At the r²SCAN+rVV10 level, the reaction Ge-O + HF → Ge-F + H-O of one molecule with one Ge-O bond in GeO₂ in the amorphous state (at one 1.76 Å bond picked as typical, with the attacked Ge bonded to O at 1.75, O at 1.76, O at 1.77 and O at 1.77 Å, and the leaving O to 2 Ge at an angle of 126° to the bond, with the molecule beside it, before it reacts) (remark: a learned potential made the glass) shows a leaving-group distance d(Ge–O_lg) at the attacked Ge of 1.77 Å, a Ge–F distance (attacked atom to the molecule's F) of 2.58 Å, a r(F_mol···H_transferred) of 0.98 Å and a distance between the leaving-group oxygen and the transferring hydrogen of 3.34 Å.
According to r2SCAN, an In atom (with a share of the trapped electrons; neighbours O at 2.13, 2.17 and 2.17 Å; nearest metal Ga at 2.63 Å; 3.52 Å from the defect) at interstitial H (charge -1; as a hydroxyl; nearest metals Zn at 2.6 Å, Ga at 2.6 Å, Ga at 2.7 Å, In at 3.3 Å and In at 3.3 Å) in amorphous In-Ga-Zn-O (In:Ga:Zn = 1:3:2) (remark: not checked against measurements; a learned potential made the glass; metals trap two of the electrons, and in HSE06 such forms are almost never as stable as charge +1; without the cell's charged background, about 0.2 eV higher per unit of positive charge; with the core hole its sign may differ) has a ΔEB(In 1s, initial state) with respect to the pristine-film In average of 0.11 eV and an initial-state In 1s core-level shift (CLS) from the same atom's binding energy in the pristine structure of -0.21 eV.
According to optB88-vdW//r²SCAN+rVV10, the reaction Ru(tmm)(CO)3 → Ru(tmm)(CO)2* + CO (Ru(tmm)(CO)3 = tricarbonyl(trimethylenemethane)ruthenium) on amorphous HfO₂ surface with an OH density of 6.7 nm⁻² (1.19 nm² of surface per supercell) (remark: r2SCAN+rVV10 missed its lab check on barriers; one patch of a glass that a learned potential made) has an Ea from the adsorbed state of 1.52 eV and a saddle-point energy relative to the isolated reactants of 0.57 eV.
According to PBEsol, wurtzite-type AlN with indium on 25% of the cation sites, segregated to every second (0001) plane (Al₃₆In₁₂N₄₈ cell at zero stress, most favorable ferroelectric switching path found without constraints in 48 formula units) (remark: not checked against measurements) has a polarization reversal barrier of 99.8 meV per formula unit.